{"compound": "4H-SiC", "system": "substitutional O on the C site neighboring substitutional O on the C site, 4H polytype, charge +2, on the C site with 4 Si at 1.88 to 1.90 Å, atom: O with 3 Si at 1.85 to 1.86 Å, part of the defect", "method": "PBEsol ΔSCF on r2SCAN geometries", "remark": "such values missed their lab check", "O 1s core-level shift with respect to O_C in the +2 charge state [eV]": -0.36}
{"compound": "InGaZnO4 (amorphous, quench rate = 270 K/ps)", "system": "Ga atom (bonded to 4 O; 3.82 Å from the defect) at interstitial H (charge +1; as a hydroxyl; nearest metals Zn at 2.5 Å, Zn at 2.5 Å, In at 2.7 Å, Ga at 3.0 Å and Ga at 3.0 Å)", "method": "r2SCAN", "remark": "not checked against measurements; a learned potential made the glass; without the cell's charged background, about 0.2 eV higher per unit of positive charge; with the core hole its sign may differ", "initial-state Ga 1s core-level binding energy shift relative to the Ga average in the defect-free film [eV]": 0.03, "Ga 1s binding energy shift in the initial-state approximation, relative to the same atom without the defect [eV]": 0.06}